Calculated properties

Formula & Symmetry & System & Theory & Result \\
\hline
TcO(SeO3) & C2/m & no spin & r2SCAN+rVV10 & mean atomic volume 11.9 Å^3/atom \\
MnNiAs & P6$_{3}$/mmc, hexagonal & - & DFT (r2SCAN) & formation enthalpy -0.27 eV atom⁻¹ \\
BaAgBi & P-6m2, hexagonal & - & DFT (r2SCAN) & crystal density 7.41 g/cm^3; cohesion energy 3.16 eV atom⁻¹; total density of states (TDOS) at E$_{F}$ 0.02 per eV per atom \\
LiAuSn & P6$_{3}$/mmc, hexagonal & - & DFT (r2SCAN) & formation enthalpy -0.43 eV atom⁻¹ \\
cesium strontium bromide (CsSrBr$_{3}$) & Pnma, orthorhombic & - & r2SCAN+rVV10 & formation enthalpy -2.28 eV atom⁻¹ \\
Mo$_{3}$Ni$_{6}$Cu & Pmmm, orthorhombic & - & DFT (PBE) & mean atomic volume 12.3 Å^3/atom \\
SbNS$_{2}$Cl$_{6}$ & Immm, orthorhombic & - & hybrid DFT (HSE06) & computed minimum direct band gap 2.62 eV \\
SrAlSbTe$_{4}$ & Imma, orthorhombic & - & DFT (r2SCAN) & crystal density 4.98 g/cm^3; cohesion energy 3.11 eV atom⁻¹ \\
Hg$_{2}$Pd$_{3}$VSe$_{6}$ & P-3m1, trigonal & - & DFT (r2SCAN) & crystal density 8.18 g/cm^3; signed distance to the hull of all other phases (positive above) 27 meV per atom; cohesion energy 3.22 eV atom⁻¹; total density of states (TDOS) at E$_{F}$ 0.23 per eV per atom \\
SrBiO$_{2}$Cl & Cmcm, orthorhombic & - & r2SCAN+rVV10 & magnetic moment per atom 0.00 Bohr magnetons per atom \\
potassium aluminate (KAlO$_{2}$) & Ima2, orthorhombic & - & hybrid DFT (HSE06) & magnetic moment per atom 0.00 Bohr magnetons per atom \\
Cs2ZnCl2F2 & Pnma & - & r2SCAN+rVV10 & crystal density 3.88 g/cm^3; cohesion energy 3.51 eV atom⁻¹ \\